crystal	symmetry	system	method	remark	result
TiMo3	Fm-3m	-	DFT (PBEsol)	-	DOS within ~0.4 eV of E_F 0.780 states/eV per atom
Pb3SSeTe	C2/m	(100)-oriented surface, 19.5 Å film	HISS	-	ionization potential 4.9 eV
ScBi3O6	P2_1/c	-	OFR2	-	hole effective mass (harmonic mean over directions) 0.962 m0
Y5Si3	P63/mcm	Sn substituting for Si, 1 in 12	DFT-LDA	-	DOS within ~0.4 eV of E_F 0.686 states/eV per atom
Sr4ZnIn	-	(110) thin film, about 8 Å thick, with Cd for the outermost In	rMS-RPBEl	-	DOS within ~0.2 eV of E_F 0.909 states/eV per atom
Al4Se5S	Cm	-	HSE06+D3(BJ)	-	hole effective mass (harmonic mean over directions) 0.597 m0; G_H 25.77 GPa; isotropic Young's modulus in the Voigt–Reuss–Hill (VRH) scheme 65.27 GPa; highest zone-center phonon frequency of the computed cell 469.0 cm-1; mixing energy relative to Al2S3 and Al2Se3 in the Cmc21 structure 9.308 meV atom⁻¹; VRH Poisson's ratio 0.267
Hf4AuGeN2	P-6m2	neutral Au vacancy, 32-atom cell, from the pure elements	HSE06 hybrid DFT	doubtful: it includes the strain energy of another functional's geometry	defect formation enthalpy ΔH_f 2.5 eV
Mg2Ni3As	R-3m	Zn substituting for Ni (Zn_Ni), 1 in 12	HSE06 hybrid DFT	doubtful: it includes the strain energy of another functional's geometry	substitution energy E_sub 0.6 eV
KBa2BiO5	Immm	P substituting for O (P_O) (next to 1 Bi), 1 in 20	r2SCAN meta-GGA	-	total spin magnetic moment of the cell 1 Bohr magnetons; maximum atom-resolved spin moment 0.533 Bohr magnetons
TaNb3Ni4	I4mm	-	r2SCAN meta-GGA	-	DOS within ~0.4 eV of E_F 0.616 states/eV per atom; G_H 71.88 GPa; isotropic Young's modulus in the Voigt–Reuss–Hill (VRH) scheme 193.6 GPa; mixing energy relative to TaNi and NbNi in the P4/nmm structure 0.450 meV atom⁻¹; VRH Poisson's ratio 0.347; speed of sound (longitudinal, polycrystalline) 5.523 km s⁻¹
Ge2SiC	Pm	P substituting for Si (next to 3 C), 1 in 6	DFT (PBEsol)	-	substitution energy E_sub 1.5 eV
RbMgSb	P4/nmm	(100)-oriented surface, 12.1 Å film	HSE06 hybrid DFT	-	conduction band minimum below the vacuum level 2.4 eV